r2SCAN ΔSCF on r2SCAN+rVV10 geometries gives a Ti atom (in Br2Ti; bonded to 2 Br, and to 2 O of the surface) of the adsorbed product of the step O-H* + O-TiBr3* → (O)2TiBr2* + HBr (earlier: TiBr4 binds at O-H and loses Br as HBr) on hydroxylated (001) surface of anatase TiO<sub>2</sub> with 4.7 terminal OH groups per nm² (surface coverage 0.78 nm⁻²) (remark: not checked against measurements; the real surface's full reconstruction is left out; the product may have lower forms; less sure for a transition metal in a compound) an E<sub>B</sub>(Ti 2p3/2) − E<sub>B</sub>(Ti 2p3/2 of Ti bonded to 4 Br in gas-phase TiBr<sub>4</sub>) of -1.26 eV, an initial-state component of the Ti 2p3/2 binding energy shift with respect to Ti coordinated by 4 Br atoms in gaseous TiBr<sub>4</sub> of -0.46 eV and a screening contribution to the Ti 2p3/2 binding energy shift with respect to Ti bound to 4 Br atoms in gaseous TiBr<sub>4</sub> of -0.80 eV. r2SCAN ΔSCF on r2SCAN+rVV10 geometries predicts that a surface Ti atom (bonded to 3 N, and to 3 O of the adsorbate; 0.1 Å above the adsorbate-free surface's top heavy atom) beside reacted RuO4 (split into Ru (on Ti) and 4 × O (on Ti)) on bare TiN(111), ending in Ti (coverage 1.08 per nm²) (remark: its lab check passed, but had no case like this; other products may be lower) has a Ti 2p3/2 binding energy shift relative to the substrate peak of 0.62 eV, an initial-state contribution to the Ti 2p3/2 core-level shift relative to the substrate peak of 0.82 eV and a final-state contribution to the Ti 2p3/2 core-level shift relative to the substrate peak of -0.20 eV. PBEsol ΔSCF on r2SCAN+rVV10 geometries predicts that a surface Ti atom (bonded to 8 Si, and to Si of the adsorbate; level with the adsorbate-free surface's top heavy atom; one of 2 alike) beside reacted SiCl2 (split into Si (on Si and Ti) and 2 × Cl (on Ti)) on bare, unpassivated (001) surface of the C54 polymorph of TiSi<sub>2</sub> (surface coverage 0.64 nm⁻²) (remark: its lab check passed, but had no case like this; the thin slab distorts; the surface is metastable, as it has a lower form; other products may be lower) has a Ti 2p3/2 binding energy shift relative to the substrate peak of 0.50 eV.